Within MS-PBEl, tetragonal intermetallic ScV$_{2}$ [I4/mmm] (remark: doubtful: it includes the strain energy of another functional's geometry) is found to have a formation enthalpy of 0.14 eV/atom.